Computed values

compound; case; functional; remark; stable charge state q for all Fermi levels in the 4H-SiC gap [e]
a Si dangling bond (backed by three O) with added Cl near the interface of SiO2 on the polar faces of 4H-SiC; 4.6 Å into the amorphous SiO2 from interface 1, the Si face, (0001), of 4H-SiC against SiO2; r²SCAN; "one site in one model; shallow levels aren't counted; a lower structure may be missing"; 0.00